First-principles data

When hübnerite (MnWO4) (double counting: following, kelvin: 600) is calculated with PBEsol+DMFT at 600 K, paramagnetic, the gap of the paramagnet by DMFT is 2.8 eV, the paramagnet's largest lasting local moment along one axis by DMFT is 4.8 μB and the largest instantaneous local moment along one axis by DMFT is 4.83 μB.

We ran optB86b-vdW on MoSeS in P3m1, trigonal and found that its density is 5.97 g/cm³.

As measured, Li4SiO4 (P21/m) has a density of 2.39 g/cm³ (298 K). We ran r2SCAN meta-GGA on Li4SiO4 in I-42m and found that its density is 2.41 g/cm³, its energy above competing phases is 48 meV/atom and its cohesive energy is 4.99 eV/atom.

We ran r2SCAN meta-GGA on ThFe2Si2 in I4/mmm, tetragonal and found that its volume is 16 Å³/atom.

We ran DFT (PBE) on Heusler ErPd2Sn and found that its formation energy is -0.9 eV/atom.

We ran r2SCAN+U on BaYb2NiO5 in Immm, orthorhombic and found that its density is 8.66 g/cm³ and its energy above competing phases is 21 meV/atom.

When Cs2CoO3 in C2/m, monoclinic is calculated with r2SCAN+U, the computed least direct gap is 1.60 eV.

We ran DFT (PBE) on I in I4/mmm, tetragonal and found that its formation energy is 0.1 eV/atom.

When LiSbS2 in Pna21, orthorhombic is calculated with r2SCAN meta-GGA, the net magnetic moment is 0.0 μB/atom.

When Gd3O2Cl5 in P21/m, monoclinic is calculated with r2SCAN+rVV10 (remark: the magnetic order is undecided), the net magnetic moment is 0.0 μB/atom.

We ran r2SCAN meta-GGA on CoCrO4 in Cmcm and found that its formation energy is -1.6 eV/atom.

We ran HSEsol on BaSrO2 in P63/mmc, hexagonal and found that its computed band gap is 4.2 eV.